{"compound": "La2OS2", "space_group": "Ibam", "system": "N at the O position, 1 in 6", "method": "r2SCAN", "lattice parameter along the a axis [Å]": 6.522, "b-axis length [Å]": 11.68, "unit-cell edge length c [Å]": 5.960, "avg. dopant–NN distance (4 neighbors) [Å]": 2.410, "relative variation of the volume per atom [%]": 0.468}
{"compound": "MnCaSb2(100) surface", "space_group": "P4/nmm", "system": "8.6 Å film", "method": "PBEsol", "remark": "not the ground state", "surface energy σ [J/m2]": 0.69}
{"compound": "Au3CuNi10Ir2", "space_group": "Pmmm", "method": "PBEsol", "atomic volume [A^3/atom]": 12.2}
{"compound": "ZnTa2O6", "space_group": "P42/mnm", "system": "Ge substituting for O (site 1 of 2), 1 in 24", "method": "HSE06", "calculated largest E_g near the Fermi energy [eV]": 1.933, "calculated HOMO-LUMO gap [eV]": 1.368, "experiment": "undoped ZnTa2O6 (Pbcn): band gap = 4.36 eV"}
{"compound": "Hg2SSe(110) surface", "space_group": "I-42d", "system": "10.6 Å film", "method": "PBEsol", "surface energy σ [J/m2]": 0.23}
{"compound": "Cu2PtC6N8H6", "space_group": "P-3m1", "system": "neutral vacancy on the H sublattice, 69-atom cell", "method": "rVV10", "total spin moment per cell [μB]": 1, "maximum local spin moment [μB]": 0.388}
{"compound": "MgAlB4", "space_group": "P6/mmm", "system": "(11-20) surface, 9.1 Å film", "method": "HSE06", "DOS within ~0.2 eV of E_F [states/eV per atom]": 0.134}
{"compound": "In6P5As(100) surface", "space_group": "C2", "system": "12.5 Å film", "method": "PBEsol", "surface energy σ [J/m2]": 0.69}
{"compound": "AgAuRhY", "space_group": "Pmmm", "system": "Cd at the Ag position, 1 in 8", "method": "r2SCAN+SOC", "substitutional energy [eV]": 0.24}
{"compound": "InZnSc", "space_group": "P-62m", "method": "SevenNet-l3i5 (machine-learned potential)", "formation energy per atom [eV atom⁻¹]": -0.37}
{"compound": "GaAgLa4", "space_group": "P4/mcc", "system": "Ba at the La position, 1 in 16", "method": "r2SCAN", "DOS within ~0.4 eV of E_F [states/eV per atom]": 1.170}
{"compound": "Ag2Pd(001) surface", "space_group": "I4/mmm", "system": "17.8 Å film", "method": "PET-OMAD-S (machine-learned potential)", "surface energy σ [J/m2]": 1.14}
{"compound": "Ca4Sn2N", "system": "(001) film, about 7 Å thick (on the ordered crystal's own axes), with Mg for the outermost Ca", "method": "HSE06", "calculated E_gap [eV]": 0.00}
{"compound": "AuHf3N", "space_group": "Pm-3m", "system": "neutral vacancy on the Au sublattice, 40-atom cell, from the pure elements", "method": "HSE06", "remark": "doubtful: it includes the strain energy of another functional's geometry", "energy of formation [eV]": 4.51}
{"compound": "Ni5MnSb", "space_group": "P4/mmm", "system": "Fe at the Mn position, 1 in 4", "method": "PBEsol", "lattice parameter along the a axis [Å]": 3.523, "unit-cell edge length c [Å]": 7.145, "avg. dopant–NN distance (12 neighbors) [Å]": 2.469, "relative variation of the volume per atom [%]": -0.050}
{"compound": "AlRh5(110) surface", "space_group": "P4/mmm", "system": "7.7 Å film", "method": "r2SCAN", "average nearest-neighbour interatomic distance [Å]": 2.542, "film thickness t from the outermost nuclear positions [Å]": 6.336, "minimum distance between any two atoms [Å]": 2.456}
{"compound": "TiZrSe4", "space_group": "P2/m", "system": "Sb at the Zr position, 1 in 4", "method": "r2SCAN+rVV10", "lattice parameter along the a axis [Å]": 6.074, "b-axis length [Å]": 3.695, "unit-cell edge length c [Å]": 6.422, "avg. dopant–NN distance (6 neighbors) [Å]": 2.724, "relative variation of the volume per atom [%]": 0.761}
{"compound": "SnZr2", "space_group": "I4/mmm", "method": "GAM", "calculated E_gap [eV]": 0.00}
{"compound": "NiCo2(110) surface", "space_group": "I4/mmm", "system": "3.4 Å film", "method": "PBEsol+DMFT", "calculated E_gap [eV]": 0.00}
{"compound": "LaB2C2", "space_group": "P4/mbm", "method": "r2SCAN", "formation energy per atom [eV atom⁻¹]": -0.58}
{"compound": "Al5Ga", "space_group": "P-3m1", "method": "PBEsol", "DOS within ~0.4 eV of E_F [states/eV per atom]": 0.414}
{"compound": "WFeO4Cl", "space_group": "P4/nmm", "system": "atomically thin sheet, 1 layer", "method": "r2SCAN+rVV10", "remark": "not the ground state; doubtful", "orientationally averaged effective hole mass (harmonic average) [m0]": 4.303}
{"compound": "Nb2ScMgN4", "space_group": "P2/m", "system": "neutral vacancy on the Sc sublattice, 32-atom cell, from the pure elements", "method": "HSE06", "remark": "doubtful: it includes the strain energy of another functional's geometry", "energy of formation [eV]": 4.20}
{"compound": "SnGe2(110) surface", "space_group": "Imma", "system": "4.0 Å film, hydrogen-capped", "method": "r2SCAN+rVV10", "conduction band minimum below the vacuum level [eV]": 2.65}